Simulation summary

| compound | space group | system | theory | remark | result | experiment |
|---|---|---|---|---|---|---|
| GeSi3O8 | C2/m | neutral Si vacancy (site 2 of 2), 36-atom cell | DFT-PBEsol | doubtful: the moment doesn't fit the electron count, so bands are partly filled on this k-mesh | total spin moment ms of the cell 3.165 μB; maximum local spin moment 0.316 μB | - |
| MoRuNi (0 0 1) | C2/m, No. 12 | 6.0 Å slab | DFT (r2SCAN) | - | density of states N(E) averaged over approximately EF ± 0.2 eV 1.098 states/eV per atom | - |
| zircon-type ThGeO4 | - | - | r2SCANh | - | calculated band-gap energy 5.6 eV | - |
| CsCl-type TiRu | - | - | DFT-PBE | - | a 3.081 Å | a = 3.067 Å (B2) |
| GeBiSbTe4 | R3m, No. 160 | ultrathin sheet, 1 layer thick | rev-vdW-DF2 | doubtful | electron affinity (EA) 4.5 eV | - |
| Mg3ZnS4 (11-20) | P-6m2, No. 187 | 4.2 Å slab | DFT-PBEsol | - | valence band maximum below the vacuum level 6.0 eV | - |
| MgPbO2 | P4mm, No. 99 | neutral point defect V_{O}, supercell size: 32 atoms, reference: pure elements | r2SCAN+D3(BJ) | doubtful: it includes the strain energy of another functional's geometry | defect formation enthalpy ΔHf 5.0 eV | - |
| Pt4Al3Ge | R3 | - | DFT-PBE | - | density of states N(E) averaged over approximately EF ± 0.4 eV 0.238 states/eV per atom | - |
| Mg4SnSiO8 | F-43m | neutral O vacancy (next to 1 Si), 28-atom cell | DFT-PBE | - | calculated energy separation between the highest filled and lowest empty states 1.161 eV | - |
| ZrNbN2 | P-6m2 | - | DFT-PBE | - | atomic volume 11 Å3/atom | - |
| LaTiGe2 (0 0 1) | Cmcm, No. 63 | 10.4 Å slab | DFT-PBEsol | - | density of states N(E) averaged over approximately EF ± 0.2 eV 1.040 states/eV per atom | - |
| Ag3PS4 (1 0 0) | Pmn21, No. 31 | 3.8 Å slab | DFT-PBE | doubtful: it includes the strain energy of another functional's geometry | surface formation energy 0.3 J m-2 | - |